Crystal  Symmetry  System  Functional  Remark  Result
6-cation-layer unsupported (101) slab of anatase TiO2 (space group I41/amd)  -  2×1 cell, bare, 1 Ca and 1 V_O per 39 Å² cell with Ca substituted for Ti, dopants in the outermost cation layer  r2SCAN on r2SCAN+rVV10 geometries  the same calculation in r2SCAN+rVV10 missed its lab check  E(Ca at site) − E(Ca at mid-film), negative if favorable -1.083 eV per Ca
Si diffusion along the coincidence interface of Cu(111) with β-Si3N4(0001)  -  matched at 9:1 surface cells, rotated by 0°, Si3N4 strained by -0.3% and -0.3%  DFT-r2SCAN  this method missed its lab check; an idealized interface; may depend on the cell's width  activation energy difference relative to bulk diffusion, along the easiest direction 0.02 eV; Q_gb,min − Q_bulk + E_seg -0.26 eV
4H-silicon carbide  No. 186  substitutional Mg impurity at the Si site complexed with a substitutional P impurity at the C site, on the quasi-cubic site of C and the quasi-cubic site of Si, net spin 3 μB at charge +2 and 2 μB at charge +1  DD-r2SCAN  the spin is unsure  configuration-coordinate difference ΔQ between the q = +2 and q = +1 equilibrium geometries 0.92 amu^½ Å; max. atomic displacement, +2/+1 0.07 angstrom
a-InGaZnO (In:Ga:Zn = 1:4:1)  -  Ga atom (bonded to 4 O; to 5 O without the defect; 3.53 Å from the defect) at an O vacancy holding two H (charge 0; as two H on metals; the missing O was bonded to 2 Ga and 1 Zn; nearest metals Ga at 1.8 Å, Ga at 2.4 Å, Zn at 2.6 Å, Ga at 3.0 Å and Ga at 3.6 Å)  DFT-r2SCAN  such values missed their lab check; a learned potential made the glass; includes a lasting rearrangement of the glass  ⁷¹Ga C_Q -26.3 MHz; quadrupolar asymmetry parameter η_Q 0.66
interstitial H near the interface of HfO2/SiO2 on Si(110)  -  1.2 Å into the Si from interface 1, the upper (110) face of Si against SiO2, bonded to 1 O at charge +1, bonded to 1 Si at charge -1  DFT-HSE06  one site in one model; its depth differs with its charge; this method missed its lab check  thermodynamic charge-state transition energy (+1/-1) from the top of the silicon valence band 1.00 eV; (+1/-1) charge transition level below the CBM of Si 0.12 eV; thermodynamic transition level ε(+1/-1) relative to the valence band maximum of amorphous SiO2 4.54 eV; (+1/-1) charge transition level below the CBM of amorphous SiO2 2.93 eV; thermodynamic transition level ε(+1/-1) relative to the valence band maximum of amorphous HfO2 3.86 eV; (+1/-1) charge transition level below the CBM of amorphous HfO2 1.70 eV
HCO adsorbed on CH2CHCHCH2-precovered Mo(110) with 1.8 CH2CHCHCH2 per nm²  -  supercell area of 1.12 nm²  r2SCAN+rVV10//rev-vdW-DF2  the same calculation in rev-vdW-DF2 missed its lab check on clean surfaces; the layer has a lower arrangement that the search missed  formation energy (gas-phase references: CH4, H2O, H2) 0.19 eV; coverage-induced change in adsorption energy from the clean surface (positive if weaker) -0.05 eV
monoclinic Al7BN8  No. 8  Co interstitial defect, alloy with an ordered atomic arrangement  DFT-HSE06  a lower state may be missing; less sure for a partly filled d or f shell; a charge may not be stable; the host's gap may be too narrow; this method missed its lab check  triple donor level (3+/2+) above E_v 0.26 eV; triple donor level (3+/2+) below E_c 4.79 eV
hydroxyl-terminated wurtzite ZnO(0001) with bridging OH at a surface density of 5.6 nm⁻²  -  Cl atom (bonded to Hf, and to Zn of the surface; one of 3 alike) of intact adsorbed HfCl4, surface concentration Γ = 0.92 nm⁻²  HSE06 ΔSCF on r2SCAN+rVV10 geometries  its lab check passed, but had no case like this; the slab has an unscreened polarization field; the slab's own field lowers the top's lines by roughly 0.2 eV against the substrate's; a bond of the surface opens  Cl 2p3/2 binding energy (referenced to the vacuum level of the adsorbate-free surface, calibrated to one measured line) 202.43 eV
amorphous In-Zn oxide (In:Zn = 1:2)  -  In atom (bonded to 5 O and 1 H; to 5 O without the defect; 1.82 Å from the defect) at interstitial H (charge -1; as H on metal; nearest metals Zn at 1.6 Å, In at 1.8 Å, Zn at 2.4 Å, Zn at 2.9 Å and Zn at 3.1 Å)  HSE06 on r2SCAN geometries  such values missed their lab check, which had only other elements; a learned potential made the glass; usually not the lowest form at this charge  QCC C_Q for In-115 -295 MHz
cubic CuBe  No. 221  under [111] uniaxial tensile stress  DFT-r2SCAN  past the first instability in r2SCAN  dilatation at 27.5% applied strain in tension 14.9 %; dilatation at 30% applied strain in tension 15.5 %
amorphous Ga-Zn oxide (Ga:Zn = 2:1)  -  O atom (bonded to 2 Ga and 2 Zn; 2.43 Å from the defect) at an O vacancy with one H 2.5 Å away (charge -1; as H on metal; the missing O was bonded to 2 Ga and 2 Zn; the metals nearest to the vacant site are Zn at 1.6 Å, Ga at 2.1 Å, Ga at 2.2 Å, Zn at 2.4 Å and Ga at 3.6 Å)  LAK on r2SCAN geometries  such values missed their lab check; a learned potential made the glass; metals trap two of the electrons  ¹⁷O quadrupolar coupling constant C_Q 1.67 MHz
monoclinic ZrO2  P21/c  Si on Zr's site next to Ta on Zr's site, charge 0, spin 1/2, about C1 symmetry, nucleus: Zr with 7 O at 2.04 to 2.28 Å, 3.47 Å from the atom with the most spin  r2SCAN on HSE06 geometries  hardly checked against measurements for such a metal; this charge is never the stable one; the isotropic part lacks core polarization; in a test radical the isotropic part was over 25% off the all-electron value  ⁹¹Zr dipolar hyperfine term T (A∥ = a_iso + 2T) -1.18 MHz
HfO2(-111) (monoclinic, hydroxylated, terminal OH 2.3/nm², bridging OH 2.3/nm²)  -  band of the C-H stretch of CH3 bonded to C (the higher in wavenumber of 2 such; one mode per cell) at the reacting site after the step O-H* + AlEt3 → O-AlEt2* + C2H6, 1.3 nm² surface cell  DFT-PBEsol  the product may have lower forms  mean bond length ⟨r⟩ of the stretching bonds 1.105 angstrom
diffusion of the interstitial H along the coincidence interface of Al-terminated θ-CuAl2(001) with Ta-terminated WC-type TaN(0001)  -  3:15 coincidence cell, rotation angle 15°, TaN strained by 0.1% and -3.7%  DFT-PBEsol  the same calculation in r2SCAN missed its lab check; an idealized interface  energy barrier to migration along [010] 0.68 eV; energy barrier to migration along [-100] 0.68 eV; migration barrier along the easiest direction, referenced to bulk 0.67 eV; migration barrier in the easiest direction minus the bulk's, plus the segregation energy 0.19 eV
V_O with added F near the a-SiO2/a-InGaZnO4 interface  -  distance from interface 2 into the amorphous InGaZnO4: 2.2 Å  DFT-r2SCAN  one site in one model; the defect moves or rebonds away from this site; an unsure charge correction; a lower structure may be missing; not checked against measurements  energy to release F to an interstitial site 5.1 Å into amorphous InGaZnO4, Fermi level at the VBM of amorphous InGaZnO4 1.63 eV
CH3F* on Si-terminated HfSi(210) (cell axes b < c < a)  -  -  rev-vdW-DF2  -  ΔE_ZPE,ads 0.04 eV; Bader charge on the adsorbate (net) -0.04 e; ΔΦ upon adsorption (1 adsorbate per 1.07 nm²) -0.69 eV; highest adsorbate normal-mode frequency (harmonic approximation) 3081 cm-1